First-principles data

| crystal | symmetry | system | functional | volume [Å^3/atom] |
|---|---|---|---|---|
| ordered Zn0.25Cd0.75O | P-43m, no. 215 | -0.5% biaxial strain in the (111) plane | PET-OMat-S (machine-learned potential) | 15.7 |
| ordered Sn0.25Ge0.375Si0.375 | Cm, no. 8 | - | PET-MAD-S 1.6 (machine-learned potential) | 24.6 |